Computed values

r2SCAN run on a-InGaZnO4 (cooling rate 270 K/ps), In atom (bonded to 6 O at 2.12 to 2.46 Å), sample 6, generated by quenching, no defect introduced (remark: such values missed their lab check, which had only other elements; a learned potential made the glass) finished: QCC C_Q for In-115 = 225 MHz, asymmetry ηQ of the quadrupole coupling tensor = 0.37